Relaxed structures from a DFT study of these cases:
- a Ga dangling bond (backed by three N) with added F near the interface of SiO2 on GaN(1-100)
- a Ga dangling bond (backed by three N) near the interface of SiO2 on GaN(1-100)

They can include metastable forms and reference structures, such as a clean host or a free molecule. Learned potentials proposed many of the starting structures, and made any amorphous part.

A periodic cell (FGa80H4N80O70Si35, charge +4, net moment 1 μB), relaxed in r2SCAN:
270
Lattice="12.7344 0 0 0 10.3688 0 -0.7418 0.9081 25.2844" pbc="T T T"
N 10.901 4.714 0.386
Ga 10.917 2.744 0.546
Ga 1.417 2.81 0.628
N 1.411 4.763 0.615
N 4.606 4.858 0.586
Ga 10.955 7.957 0.586
Ga 1.407 8.061 0.565
N 10.863 9.903 0.617
N 1.473 10.042 0.567
Ga 4.61 2.9 0.744
N 7.721 4.626 0.66
Ga 7.737 8.041 0.701
Ga 4.561 8.086 0.751
N 4.632 10.029 0.79
Ga 7.741 2.716 0.889
N 7.703 9.996 0.862
Ga 12.533 0.259 1.435
Ga 12.492 5.439 1.392
N 12.524 2.205 1.538
Ga 9.344 5.363 1.481
Ga 2.997 5.491 1.512
Ga 2.997 0.302 1.639
N 2.997 2.249 1.638
Ga 6.186 5.432 1.615
N 9.351 7.319 1.565
N 2.936 7.432 1.628
N 12.558 7.39 1.553
Ga 9.361 0.231 1.674
N 9.412 2.169 1.691
N 6.17 7.385 1.655
Ga 6.149 0.287 1.798
N 6.127 2.221 1.797
N 12.52 4.81 3.304
N 12.536 9.996 3.345
Ga 12.523 2.843 3.362
Ga 2.995 2.868 3.448
N 3.017 4.824 3.362
N 9.344 4.789 3.374
Ga 9.329 7.994 3.384
Ga 12.542 8.043 3.359
Ga 2.983 8.051 3.423
Ga 9.369 2.834 3.477
N 6.172 4.818 3.468
Ga 6.166 8.022 3.493
N 9.358 9.945 3.494
N 2.979 10.002 3.468
Ga 6.164 2.867 3.569
N 6.159 9.967 3.583
Ga 1.407 5.44 4.2
Ga 10.934 5.425 4.243
Ga 1.363 0.287 4.303
Ga 10.972 0.266 4.317
N 1.37 2.23 4.345
N 10.956 7.379 4.322
Ga 7.776 0.249 4.425
Ga 4.552 0.271 4.427
N 4.549 2.222 4.436
N 7.787 2.205 4.433
N 10.972 2.211 4.386
Ga 7.778 5.436 4.362
Ga 4.57 5.457 4.359
N 1.371 7.394 4.355
N 4.547 7.407 4.408
N 7.777 7.386 4.401
Ga 10.725 8.116 6.043
N 1.462 4.802 6.069
Ga 1.608 8.132 6.072
Ga 1.396 2.812 6.178
Ga 10.934 2.811 6.213
Ga 4.575 2.865 6.246
N 4.583 4.821 6.211
N 7.785 4.806 6.217
N 10.93 4.81 6.152
Ga 4.59 8.041 6.244
Ga 7.734 8.03 6.238
N 1.386 10.008 6.189
N 10.947 9.99 6.198
Ga 7.768 2.849 6.251
N 4.552 9.987 6.258
N 7.768 9.977 6.261
Ga -0.15 5.362 6.776
F -0.203 7.425 6.929
N -0.206 2.186 7.149
N 2.963 2.233 7.14
Ga 3.001 5.449 7.119
Ga 6.182 5.437 7.14
Ga -0.2 10.566 7.144
Ga 2.981 0.289 7.162
Ga 6.158 0.262 7.157
Ga 9.346 0.269 7.165
N 6.17 2.216 7.157
N 9.365 2.22 7.186
Ga 9.351 5.43 7.163
N 2.945 7.406 7.205
N 6.158 7.391 7.172
N 9.384 7.383 7.158
N 0.17 5.372 8.671
Ga 12.454 2.567 9.03
Ga 6.161 2.847 8.995
Ga 9.314 2.829 9.041
Ga 2.969 2.851 8.973
N 3.016 4.817 8.954
N 6.171 4.801 8.977
N 9.294 4.793 9.007
Ga 6.157 8.042 9.018
Ga 9.355 8.04 8.997
N -0.205 9.951 9.014
N 2.968 10.018 8.987
N 6.145 9.986 8.98
N 9.339 9.974 8.985
Ga 3.012 8.099 9.063
N 12.144 4.524 9.242
Ga -0.148 8.102 9.467
N 1.373 2.183 9.875
N 4.559 2.21 9.874
Ga 4.612 5.462 9.895
N 7.773 7.37 9.877
Ga 4.57 10.626 9.931
Ga 7.722 10.636 9.902
N 10.869 2.142 9.998
N 7.725 2.22 9.966
Ga 7.71 5.419 9.968
Ga 1.649 5.6 10.025
N 4.566 7.412 9.986
N 10.936 7.361 10.011
Ga 1.423 10.589 9.991
Ga 10.884 10.573 9.971
Ga 10.657 5.449 10.166
N 1.5 7.498 10.183
Ga 1.361 2.889 11.667
Ga 4.545 2.865 11.688
N 4.542 4.827 11.692
N 1.344 4.857 11.72
Ga 7.76 8.043 11.682
N 4.521 9.975 11.738
N 7.713 9.985 11.691
Ga 7.689 2.84 11.844
N 7.761 4.785 11.817
N 10.935 9.945 11.776
N 1.374 9.964 11.81
Ga 10.91 2.836 11.851
N 10.846 4.79 11.92
Ga 4.575 8.045 11.881
Ga 10.927 8.014 11.905
Ga 1.451 8.071 12.208
N 2.938 2.25 12.534
N -0.176 2.168 12.63
N 6.238 7.343 12.635
Ga 9.294 10.591 12.65
N 9.304 2.149 12.685
N 6.07 2.151 12.731
Ga 2.989 5.43 12.718
Ga 6.124 5.393 12.695
N 9.289 7.417 12.706
Ga 6.126 10.561 12.699
Ga -0.228 5.386 12.804
Ga -0.219 10.574 12.756
Ga 2.973 10.654 12.753
Ga 9.27 5.438 12.923
N -0.245 7.332 12.96
N 3.097 7.385 13.154
H 9.321 2.424 13.672
Si 2.881 2.867 14.199
O 5.968 4.414 14.204
O 2.847 4.454 14.19
O 6.076 9.544 14.206
O 9.142 9.783 14.236
H 2.913 10.269 14.225
Si 0.025 2.764 14.287
O -0.173 4.35 14.281
Si 6.356 7.973 14.299
Si 9.193 8.19 14.328
O -0.21 9.612 14.304
Si 5.749 2.839 14.356
Si 12.143 8.082 14.594
O 9.433 4.999 14.653
O 1.496 2.276 14.791
O 4.263 2.351 14.834
O 7.806 7.598 14.936
O 11.619 1.919 15.048
O 5.2 7.068 14.968
Si 3.629 7.487 14.966
O 10.592 7.76 14.98
O 6.687 2.134 15.419
O 3.69 8.936 15.715
O 0.163 7.371 15.807
O 2.839 6.448 15.896
Si 9.342 4.671 16.233
Si 11.354 2.249 16.618
O 10.377 3.505 16.637
O 7.882 4.091 16.566
Si 7.263 2.639 16.847
O 8.241 1.41 17.125
O 0.04 2.667 17.247
O 9.608 5.863 17.275
Si 3.891 9.191 17.333
O 10.769 0.978 17.41
Si 0.093 7.588 17.437
Si 2.78 6.418 17.54
O 0.395 9.171 17.596
O 2.783 10.319 17.681
O 1.239 6.589 17.994
O 3.614 7.732 18.001
O 5.287 9.648 18.031
O 6.27 2.871 18.073
Si 9.348 1.017 18.195
O 3.431 5.103 18.203
O 11.46 7.301 18.218
Si 1.423 10.011 18.506
Si 10.115 6.522 18.659
Si 0.418 2.512 18.814
O 9.028 9.963 18.805
O 0.799 0.977 19.111
O 1.615 3.494 19.116
O 8.919 7.46 19.189
O 9.379 2.187 19.317
O 4.118 2.752 19.363
Si 3.097 3.993 19.352
Si 5.704 2.523 19.537
Si 5.632 9.832 19.636
O 11.903 2.941 19.721
O 1.813 9.015 19.699
O 6.033 0.999 19.915
O 10.452 5.559 19.938
Si 8.537 8.863 19.862
O 6.928 8.952 20.076
Si 10.571 2.366 20.403
O 4.312 9.511 20.545
O 6.342 3.43 20.731
O 3.168 4.606 20.839
Si 2.915 8.736 20.824
O 10.899 0.885 20.938
O 3.242 7.178 20.878
O 8.165 5.313 21.157
O 5.488 5.865 21.191
O 9.405 9.075 21.237
Si 9.761 5.035 21.31
O 10.061 3.451 21.483
Si 6.676 4.801 21.506
Si 3.889 5.865 21.492
O 12.049 8.951 21.76
Si 10.707 9.887 21.766
O 2.065 9.116 22.15
O 10.347 5.727 22.698
Si 0.572 9.263 22.756
O 3.537 5.798 23.09
O 0.316 10.851 23.089
O 6.666 4.719 23.15
O 10.549 10.406 23.297
O 2.637 0.9 23.808
O 8.226 11.033 23.798
O 8.281 6.664 23.939
O 5.439 11.066 23.851
Si 9.89 6.471 24.054
O 5.668 6.917 24.132
O 0.554 8.403 24.133
Si 9.765 1.043 24.241
Si 1.101 1.294 24.209
Si 6.908 5.896 24.209
O 10.102 2.606 24.333
O 0.785 2.854 24.324
Si 4.071 6.658 24.321
O 10.486 7.921 24.335
Si 4.042 1.312 24.447
H 7.089 8.772 24.434
Si 6.868 1.181 24.487
O 4.111 2.905 24.501
O 3.473 8.126 24.482
O 6.981 2.752 24.614
H 0.698 6.003 24.929

A periodic cell (FGa80H4N80O70Si35, charge +2, net moment 1 μB), relaxed in r2SCAN:
270
Lattice="12.7344 0 0 0 10.3688 0 -0.7418 0.9081 25.2844" pbc="T T T"
N 10.892 4.713 0.38
Ga 10.907 2.745 0.55
Ga 1.415 2.809 0.629
N 1.407 4.763 0.612
N 4.593 4.853 0.589
Ga 7.726 8.034 0.626
Ga 10.935 7.955 0.586
Ga 1.401 8.061 0.561
N 10.856 9.906 0.62
N 1.473 10.046 0.567
N 7.702 4.618 0.655
Ga 4.569 8.081 0.749
Ga 4.607 2.899 0.759
N 4.634 10.03 0.793
Ga 7.732 2.712 0.906
N 7.701 9.999 0.87
Ga 12.527 0.257 1.434
Ga 12.484 5.444 1.382
N 12.521 2.206 1.533
Ga 9.321 5.375 1.466
Ga 2.992 5.496 1.514
N 12.55 7.392 1.542
Ga 2.998 0.3 1.641
N 2.99 2.248 1.643
Ga 6.176 5.439 1.617
N 9.332 7.323 1.554
N 2.937 7.434 1.62
Ga 9.346 0.23 1.676
N 9.409 2.17 1.694
N 6.166 7.385 1.662
Ga 6.155 0.281 1.804
N 6.117 2.22 1.814
N 12.512 4.814 3.29
N 12.532 9.994 3.339
Ga 12.518 2.847 3.356
N 3.014 4.823 3.361
N 9.317 4.788 3.353
Ga 9.308 7.994 3.36
Ga 12.532 8.038 3.35
Ga 2.985 8.05 3.415
Ga 9.36 2.838 3.476
Ga 2.99 2.868 3.452
N 6.159 4.82 3.479
Ga 6.162 8.018 3.491
N 9.348 9.947 3.495
N 2.978 10.003 3.468
Ga 6.155 2.869 3.582
N 6.153 9.966 3.592
Ga 1.403 5.443 4.191
Ga 10.907 5.434 4.206
Ga 1.359 0.287 4.3
Ga 10.965 0.267 4.309
N 1.363 2.228 4.334
N 1.38 7.398 4.329
N 10.929 7.387 4.29
Ga 7.771 0.248 4.433
Ga 4.548 0.268 4.437
N 4.54 2.223 4.449
N 7.782 2.207 4.441
N 10.968 2.208 4.369
Ga 7.768 5.44 4.369
Ga 4.557 5.459 4.377
N 4.54 7.408 4.417
N 7.77 7.388 4.409
Ga 10.713 8.14 6.013
N 1.448 4.78 6.052
N 10.884 4.784 6.081
Ga 1.596 8.146 6.053
Ga 1.391 2.8 6.172
Ga 10.927 2.8 6.196
N 4.555 4.824 6.237
N 7.778 4.814 6.232
Ga 7.733 8.027 6.247
N 1.385 10.029 6.181
N 10.937 10.019 6.187
Ga 4.562 2.866 6.261
Ga 7.766 2.856 6.26
Ga 4.572 8.034 6.258
N 4.546 9.983 6.267
N 7.764 9.977 6.269
Ga -0.194 5.342 6.689
F 12.513 7.568 6.654
Ga 2.949 5.446 7.145
Ga 2.97 0.276 7.175
Ga 6.154 0.258 7.162
Ga 9.346 0.274 7.167
N -0.209 2.22 7.159
N 2.955 2.223 7.15
N 6.166 2.215 7.161
N 9.363 2.224 7.185
Ga 6.169 5.436 7.152
Ga 9.371 5.436 7.164
N 2.916 7.404 7.21
N 6.149 7.389 7.177
N 9.395 7.394 7.161
Ga -0.205 10.573 7.166
N -0.142 5.929 8.429
Ga -0.224 2.83 9.006
Ga 2.955 2.838 8.988
Ga 6.168 2.845 8.999
Ga 9.356 2.838 9.041
N 2.936 4.807 8.987
N 6.172 4.801 8.993
N 9.382 4.8 9.016
Ga 6.149 8.034 9.025
Ga 9.373 8.045 9.016
N -0.198 9.828 8.978
N 2.952 9.988 8.996
N 6.149 9.983 8.985
N 9.364 9.991 8.991
Ga 2.965 8.053 9.098
N -0.229 4.879 9.324
Ga -0.162 7.861 9.334
N 1.357 2.177 9.886
N 4.562 2.198 9.873
Ga 4.575 5.448 9.898
N 7.771 7.369 9.871
Ga 4.556 10.605 9.928
Ga 7.739 10.635 9.894
Ga 10.96 10.58 9.937
N 7.75 2.222 9.954
N 10.953 2.199 9.968
Ga 7.757 5.415 9.953
N 4.559 7.398 9.987
Ga 1.372 10.553 9.967
Ga 1.532 5.486 10.131
N 10.88 7.379 10.087
Ga 10.788 5.446 10.179
N 1.491 7.41 10.243
Ga 1.383 2.844 11.699
Ga 4.555 2.851 11.685
N 4.55 4.812 11.698
Ga 7.773 8.033 11.679
N 4.529 9.956 11.735
N 7.725 9.977 11.683
Ga 7.713 2.84 11.828
Ga 10.943 2.829 11.847
N 7.786 4.784 11.806
N 1.376 9.946 11.801
N 10.95 9.97 11.766
N 1.388 4.803 11.867
Ga 4.575 8.024 11.881
Ga 10.933 8.032 11.905
N 10.878 4.774 11.95
Ga 1.444 8.039 12.171
N 2.968 2.221 12.555
N 6.249 7.333 12.637
Ga 9.31 10.59 12.633
N 6.095 2.14 12.712
N 9.323 2.147 12.67
N -0.157 2.151 12.662
Ga 6.145 5.381 12.676
N 9.294 7.421 12.724
Ga 6.134 10.547 12.682
Ga 3.021 5.407 12.779
Ga -0.204 10.558 12.757
Ga 2.974 10.618 12.752
Ga -0.216 5.365 12.868
Ga 9.296 5.438 12.914
N -0.247 7.321 12.982
N 3.11 7.373 13.172
H 9.337 2.424 13.655
Si 2.928 2.831 14.221
O 5.989 4.399 14.19
O 6.08 9.539 14.197
O 9.15 9.79 14.228
H 2.892 10.243 14.217
Si 0.05 2.743 14.315
Si 5.785 2.822 14.336
O -0.171 4.325 14.35
O 2.95 4.418 14.256
Si 6.362 7.969 14.297
Si 9.196 8.196 14.331
O -0.218 9.61 14.316
Si 12.142 8.078 14.597
O 9.396 5.004 14.657
O 1.531 2.267 14.814
O 4.317 2.296 14.838
O 5.211 7.066 14.979
Si 3.64 7.492 14.964
O 7.809 7.615 14.954
O 10.59 7.769 15
O 11.649 1.885 15.074
O 6.76 2.143 15.384
O 3.71 8.935 15.726
O 0.158 7.365 15.817
O 2.84 6.46 15.9
Si 9.331 4.674 16.234
Si 11.349 2.248 16.624
O 10.352 3.484 16.611
O 7.878 4.108 16.626
Si 7.267 2.642 16.839
O 8.237 1.412 17.148
O 0.02 2.695 17.265
O 9.642 5.861 17.272
Si 3.906 9.184 17.34
O 10.77 0.982 17.432
Si 0.099 7.6 17.441
Si 2.787 6.424 17.541
O 0.404 9.184 17.585
O 2.801 10.316 17.689
O 6.214 2.828 18.024
O 1.247 6.602 18
O 3.636 7.724 18.007
O 5.302 9.642 18.039
Si 9.348 1.027 18.214
O 3.428 5.1 18.2
O 11.473 7.319 18.239
Si 1.434 10.011 18.506
Si 10.125 6.529 18.656
Si 0.412 2.516 18.824
O 9.028 9.976 18.829
O 0.812 0.985 19.101
O 1.604 3.508 19.121
O 8.924 7.469 19.178
O 9.38 2.204 19.327
O 4.099 2.746 19.365
Si 3.09 3.997 19.353
Si 5.688 2.516 19.511
Si 5.631 9.829 19.646
O 11.909 2.936 19.75
O 1.81 9.014 19.694
O 6.025 1.001 19.919
O 10.454 5.565 19.937
Si 8.544 8.863 19.875
O 6.934 8.955 20.09
Si 10.567 2.368 20.421
O 4.308 9.508 20.545
O 6.346 3.446 20.675
O 3.161 4.606 20.839
Si 2.902 8.737 20.828
O 10.883 0.883 20.945
O 3.243 7.177 20.853
O 8.159 5.322 21.134
O 5.473 5.86 21.197
O 9.416 9.062 21.246
Si 9.755 5.046 21.308
O 10.053 3.461 21.488
Si 6.671 4.799 21.489
Si 3.872 5.87 21.496
O 12.059 8.959 21.762
Si 10.714 9.884 21.784
O 2.074 9.103 22.159
O 10.348 5.737 22.688
Si 0.585 9.262 22.766
O 6.676 4.681 23.123
O 3.482 5.803 23.083
O 0.327 10.855 23.085
O 10.551 10.412 23.306
O 2.643 0.903 23.811
O 8.226 11.054 23.794
O 8.267 6.614 23.921
O 5.441 11.088 23.852
Si 9.874 6.467 24.053
O 5.64 6.849 24.096
O 0.537 8.406 24.139
Si 9.759 1.046 24.246
Si 1.105 1.294 24.209
Si 6.891 5.857 24.196
O 10.111 2.609 24.334
O 0.79 2.856 24.323
Si 4.051 6.643 24.319
O 10.449 7.922 24.328
H 7.016 8.758 24.404
Si 6.872 1.187 24.502
Si 4.045 1.321 24.456
O 4.096 2.915 24.51
O 3.482 8.121 24.482
O 6.974 2.759 24.631
H 0.7 6.007 24.928

A periodic cell (FGa80H4N80O70Si35, charge +3), relaxed in r2SCAN:
270
Lattice="12.7344 0 0 0 10.3688 0 -0.7418 0.9081 25.2844" pbc="T T T"
N 10.906 4.71 0.383
Ga 10.921 2.743 0.545
Ga 1.429 2.806 0.619
N 1.42 4.761 0.607
N 4.611 4.849 0.584
Ga 7.745 8.032 0.624
Ga 10.95 7.953 0.579
Ga 1.415 8.059 0.555
N 10.87 9.903 0.617
N 1.486 10.042 0.564
Ga 4.622 2.896 0.748
N 7.721 4.617 0.656
Ga 4.584 8.079 0.742
N 4.648 10.027 0.79
Ga 7.747 2.71 0.9
N 7.717 9.995 0.869
Ga 12.54 0.256 1.422
Ga 12.497 5.443 1.372
N 12.535 2.204 1.532
Ga 9.34 5.373 1.465
Ga 3.01 5.494 1.496
N 12.563 7.389 1.543
Ga 3.012 0.297 1.63
N 3.005 2.244 1.636
Ga 6.194 5.438 1.606
N 9.351 7.321 1.561
N 2.949 7.432 1.618
Ga 9.362 0.228 1.67
N 9.424 2.168 1.695
N 6.182 7.383 1.657
Ga 6.17 0.28 1.795
N 6.132 2.218 1.809
Ga 12.532 2.844 3.348
N 3.039 4.821 3.348
N 12.531 4.812 3.293
Ga 12.546 8.04 3.343
N 12.543 9.994 3.339
Ga 3.008 2.866 3.438
N 9.345 4.789 3.366
Ga 9.328 7.995 3.36
Ga 3.001 8.051 3.407
Ga 9.376 2.837 3.472
N 6.184 4.819 3.474
Ga 6.181 8.019 3.48
N 9.365 9.948 3.497
N 2.992 10.001 3.465
Ga 6.173 2.869 3.571
N 6.169 9.966 3.589
Ga 1.43 5.443 4.163
Ga 10.935 5.437 4.213
Ga 1.371 0.285 4.287
Ga 10.979 0.268 4.307
N 1.38 2.224 4.329
N 1.389 7.394 4.331
N 10.954 7.385 4.305
Ga 7.785 0.249 4.425
Ga 4.563 0.27 4.424
N 4.556 2.223 4.442
N 7.798 2.208 4.441
N 10.984 2.213 4.378
Ga 7.79 5.441 4.363
Ga 4.582 5.459 4.356
N 4.557 7.407 4.41
N 7.787 7.389 4.41
N 1.509 4.775 6.029
Ga 1.612 8.143 6.043
Ga 10.73 8.13 6.022
N 10.94 4.808 6.124
Ga 1.415 2.793 6.157
Ga 10.943 2.809 6.197
Ga 4.583 2.866 6.247
N 4.592 4.824 6.224
N 7.808 4.815 6.235
Ga 4.596 8.041 6.239
Ga 7.746 8.033 6.239
N 1.392 10.02 6.181
N 10.95 10.007 6.194
Ga 7.781 2.857 6.253
N 4.558 9.987 6.262
N 7.777 9.981 6.269
Ga -0.107 5.339 6.673
F -0.194 7.478 6.754
N -0.193 2.206 7.146
N 2.972 2.227 7.143
Ga 6.196 5.443 7.139
Ga 2.999 5.455 7.109
Ga 2.983 0.282 7.159
Ga 6.165 0.263 7.155
Ga 9.356 0.277 7.166
N 6.18 2.22 7.16
N 9.379 2.23 7.191
Ga 9.387 5.442 7.171
N 2.937 7.408 7.201
N 6.164 7.395 7.176
N 9.406 7.396 7.172
Ga -0.196 10.564 7.154
N -0.125 5.747 8.525
Ga -0.263 2.724 8.997
Ga 2.955 2.834 8.973
Ga 6.166 2.847 8.993
Ga 9.338 2.836 9.046
N 2.955 4.812 8.957
N 6.178 4.804 8.985
N 9.365 4.802 9.033
Ga 6.152 8.047 9.018
Ga 9.355 8.057 9.014
N -0.212 9.854 8.992
N 2.952 10.013 8.989
N 6.145 9.992 8.983
N 9.351 9.996 8.995
Ga 2.99 8.09 9.061
N 12.248 4.789 9.257
Ga -0.19 7.923 9.38
N 1.348 2.187 9.874
N 4.556 2.213 9.871
Ga 4.606 5.462 9.887
N 7.764 7.376 9.88
Ga 4.558 10.622 9.926
Ga 7.728 10.643 9.901
N 7.737 2.23 9.964
N 10.92 2.187 9.989
Ga 7.734 5.425 9.968
N 4.553 7.409 9.982
Ga 1.375 10.559 9.969
Ga 10.928 10.58 9.958
Ga 1.698 5.582 10.134
N 10.87 7.388 10.098
N 1.489 7.459 10.205
Ga 10.676 5.482 10.271
Ga 1.356 2.854 11.682
Ga 4.538 2.862 11.685
N 4.523 4.829 11.688
Ga 7.757 8.047 11.688
N 4.516 9.973 11.731
N 7.709 9.99 11.691
Ga 7.691 2.85 11.839
N 1.327 4.825 11.783
N 7.76 4.795 11.819
N 1.361 9.96 11.801
N 10.931 9.978 11.784
Ga 10.914 2.835 11.867
Ga 4.565 8.044 11.88
Ga 10.911 8.048 11.934
N 10.832 4.78 12
Ga 1.429 8.069 12.208
N 2.941 2.238 12.54
N 6.23 7.348 12.638
N -0.175 2.167 12.655
N 6.069 2.156 12.718
N 9.298 2.157 12.686
Ga 6.119 5.399 12.684
N 9.274 7.43 12.737
Ga 6.118 10.563 12.691
Ga 9.287 10.602 12.652
Ga 3.001 5.43 12.765
Ga -0.221 10.575 12.767
Ga 2.965 10.635 12.752
Ga -0.25 5.385 12.87
Ga 9.251 5.448 12.963
N -0.259 7.333 12.985
N 3.087 7.384 13.165
H 9.312 2.435 13.671
Si 2.89 2.84 14.21
O 2.857 4.43 14.215
O 5.947 4.42 14.192
O 6.059 9.551 14.201
O 9.129 9.802 14.243
H 2.894 10.256 14.216
Si 0.03 2.752 14.316
Si 5.758 2.841 14.345
O -0.159 4.338 14.335
Si 6.343 7.982 14.303
Si 9.177 8.21 14.348
O -0.212 9.615 14.317
Si 12.133 8.09 14.616
O 9.376 5.004 14.688
O 1.505 2.255 14.805
O 4.281 2.333 14.834
O 5.191 7.069 14.969
Si 3.623 7.495 14.98
O 7.788 7.623 14.958
O 10.578 7.784 15.002
O 11.614 1.902 15.056
O 6.73 2.157 15.388
O 3.692 8.939 15.729
O 0.148 7.363 15.822
O 2.831 6.448 15.899
Si 9.315 4.667 16.267
Si 11.33 2.236 16.623
O 10.347 3.484 16.629
O 7.862 4.098 16.644
Si 7.246 2.634 16.852
O 8.214 1.399 17.141
O 0.016 2.659 17.246
O 9.628 5.861 17.289
O 10.744 0.963 17.409
Si 3.897 9.183 17.35
Si 2.78 6.413 17.548
Si 0.093 7.595 17.453
O 0.401 9.178 17.585
O 2.794 10.314 17.697
O 6.189 2.817 18.031
O 1.24 6.591 18.001
O 3.629 7.716 18
O 5.297 9.634 18.04
Si 9.328 1.009 18.206
O 3.425 5.089 18.2
O 11.465 7.315 18.243
Si 1.427 10.005 18.515
Si 10.121 6.525 18.675
Si 0.405 2.505 18.813
O 9.012 9.958 18.82
O 0.802 0.977 19.109
O 1.594 3.501 19.1
O 8.919 7.458 19.2
O 9.369 2.186 19.319
O 4.087 2.736 19.382
Si 3.078 3.986 19.355
Si 5.677 2.506 19.524
O 11.892 2.932 19.72
O 1.803 9.001 19.695
Si 5.627 9.82 19.651
O 6.022 0.991 19.923
O 10.459 5.554 19.945
Si 8.536 8.856 19.884
O 6.926 8.944 20.097
Si 10.561 2.356 20.408
O 4.3 9.504 20.543
O 6.346 3.432 20.683
O 3.141 4.601 20.839
O 3.246 7.168 20.846
Si 2.899 8.726 20.828
O 10.892 0.875 20.934
O 8.162 5.308 21.14
O 5.471 5.842 21.191
O 9.413 9.067 21.249
Si 9.757 5.03 21.312
O 10.052 3.444 21.483
Si 6.671 4.788 21.491
Si 3.87 5.859 21.491
O 12.06 8.949 21.76
Si 10.719 9.88 21.778
O 2.076 9.088 22.162
O 10.355 5.719 22.692
Si 0.586 9.251 22.763
O 6.677 4.681 23.127
O 3.493 5.798 23.081
O 0.335 10.845 23.083
O 10.565 10.409 23.302
O 2.656 0.895 23.808
O 8.24 11.049 23.791
O 8.281 6.613 23.923
O 5.456 11.079 23.851
Si 9.887 6.461 24.049
O 5.654 6.854 24.102
O 0.539 8.397 24.139
Si 9.773 1.044 24.239
Si 1.117 1.287 24.2
Si 6.903 5.858 24.193
O 10.125 2.607 24.334
O 0.801 2.849 24.318
Si 4.064 6.641 24.311
O 10.466 7.914 24.328
Si 4.058 1.315 24.448
H 7.047 8.752 24.403
Si 6.887 1.183 24.497
O 4.111 2.909 24.503
O 3.487 8.115 24.482
O 6.99 2.754 24.629
H 0.71 6.004 24.922
